Computed values

We ran PBEsol on HSE06 geometries on the H$_\text{i}$–C$_\text{Si}$ pair in 4H-silicon carbide (4H polytype, charge 0, spin 1/2, on the hexagonal site of Si, about Cs symmetry, nucleus: Si with 4 C at 1.88 to 2.00 Å, 3.19 Å from the atom with the most spin) (remark: the isotropic part lacks core polarization) and found that its ²⁹Si Fermi contact term is -82.5 MHz and its silicon-29 dipolar hyperfine coupling constant (A∥ − A$_{iso}$)/2 is -6.08 MHz.
We ran ωB97M-V//ωB97X-D3(BJ) on gaseous TaF3(SMe) (name: trifluoro(methanethiolato)tantalum) (remark: not checked against measurements) and found that its adiabatic electron affinity EA_ad is 1.59 eV.
When gaseous Ni(CH3)Cp is calculated with ωB97M-V//ωB97X-D3(BJ), the multiplicity of the most stable spin state is 3.
We ran DFT (r2SCAN) on Ca on Ga's site in wurtzite GaN [P63mc] (charge -1) (remark: such values missed their lab check, which had only other elements) and found that its Ga 2p binding-energy shift from the defect-free crystal in the initial-state approximation (average of 9 atoms 3.2 Å from the defect center) is -0.48 eV and its initial-state Ga 2p core-level binding energy shift relative to the pristine crystal for an atom 3.3 Å from the defect center is -0.46 eV.